Calculated properties

At the DFT (PBEsol) level, a solute B atom at the [1-10] symmetric tilt CSL boundary Σ27(115) in fcc Cu (solute coverage of one atom per 1.00 nm²) (remark: the same calculation in r2SCAN missed its lab check) shows a minimum segregation energy over all sites, relative to an interstitial site in bulk Cu (negative if bound) of -1.04 eV.

At the r²SCAN+rVV10 level, SiH3(NMe2) adsorbed on bare TaC(100) (coverage 0.78 per nm², intact) shows a shortest bond from adsorbate N to surface Ta of 2.43 Å, a shortest bond from adsorbate H to surface Ta of 1.98 Å, a shortest bond from adsorbate Si to surface C of 1.83 Å, a largest Δr(Si–H) upon adsorption of 0.227 Å, a largest Δr(Si–N) upon adsorption of 0.093 Å and a largest Δr(C–N) upon adsorption of 0.030 Å.

According to PBE0-D3(BJ)//ωB97X-D3(BJ), the gas-phase dissociative electron attachment e⁻ + NbCl5(OMe2) → NbCl4(OMe2)⁻ + Cl (remark: not checked against measurements) has a thermodynamic threshold energy at 0 K of 0.67 eV.

At the hybrid DFT (HSE06) level, chlorine on a lattice site in Si (charge 0, spin 1/2, about C1 symmetry, nucleus: Si with 3 Si at 2.31 Å, 4.35 Å from the atom with the most spin) (remark: may be spin-contaminated; rough, as it's sensitive to the k-mesh; the isotropic part lacks core polarization) shows a weakest principal silicon-29 hyperfine coupling of 66.3 MHz, a ²⁹Si hyperfine parameter A2 (principal values ordered by magnitude) of 67.0 MHz and a ²⁹Si A-tensor eigenvalue of greatest magnitude of 200 MHz.